CuAsBr4 (C2/m), under 0.5 GPa pressure by PBE+D3(BJ) -> longest distance from Br to its first shell of neighbours 2.795 Å, change in volume -2.648 %
ordered InBr0.5I0.5 (Cm), -2% equibiaxial strain in (001) by DFT-LDA -> longest distance from Br to its first shell of neighbours 3.265 Å, strain normal to the (001) plane 2.200 %
VBrCl (Cm), +1% uniaxial strain along [100] by PBE+D3(BJ) -> longest distance from Br to its first shell of neighbours 2.594 Å, mean transverse strain -0.218 %
PtBrCl (Cc), +1% equibiaxial strain in (010) by rev-vdW-DF2 -> longest distance from Br to its first shell of neighbours 2.440 Å, strain normal to the (010) plane -0.777 %
SiBr4 (silicon tetrabromide) (P2_1/c), under 1.5 GPa pressure by r2SCAN+D3(BJ) -> longest distance from Br to its first shell of neighbours 2.189 Å, change in volume -12.06 %
SeBr (Aea2), at 2 GPa by rev-vdW-DF2 -> longest distance from Br to its first shell of neighbours 2.526 Å, change in volume -10.68 %
Ca6As2Cl3Br3 (Pmmm), -4.5% equibiaxial strain in (001) by GGA-PBEsol -> longest distance from Br to its first shell of neighbours 2.929 Å, strain normal to the (001) plane 1.214 %
Cs2Nb2I3Br3 (Amm2), +0.5% equibiaxial strain in (001) by DFT-LDA -> longest distance from Br to its first shell of neighbours 2.743 Å, strain normal to the (001) plane -0.475 %
ordered RuBr1.5I1.5 (Amm2), -0.8% equibiaxial strain in (100) by PBE+D3(BJ) -> longest distance from Br to its first shell of neighbours 2.551 Å, strain normal to the (100) plane 0.217 %
ZnN4H8Br2 (C2/m), +2% equibiaxial strain in (001) by r²SCAN -> longest distance from Br to its first shell of neighbours 2.521 Å, strain normal to the (001) plane -0.958 %
TiF2Br2 (Cmmm), -2% equibiaxial strain in (010) by PBE+D3(BJ) -> longest distance from Br to its first shell of neighbours 2.412 Å, strain normal to the (010) plane 0.462 %
CsPbBr3 (cesium lead bromide) (Amm2), ε_[010] = +2.4%, uniaxial by GGA-PBEsol -> longest distance from Br to its first shell of neighbours 3.025 Å, mean transverse strain -0.344 %
YTaBr2Cl6 (P1) by PBE+D3(BJ) -> longest distance from Br to its first shell of neighbours 2.610 Å
ordered AgCl0.8Br0.2 (C2/m), +1.5% equibiaxial strain in (001) by GGA-PBEsol -> longest distance from Br to its first shell of neighbours 2.831 Å, strain normal to the (001) plane -2.245 %
Cd3Br4Cl2 (P-1), -1.2% equibiaxial strain in (100) by r2SCAN+D3(BJ) -> longest distance from Br to its first shell of neighbours 2.777 Å, strain normal to the (100) plane 1.062 %
In2BiBr (Imm2), +0.75% equibiaxial strain in (001) by GGA-PBEsol -> longest distance from Br to its first shell of neighbours 3.034 Å, strain normal to the (001) plane -0.665 %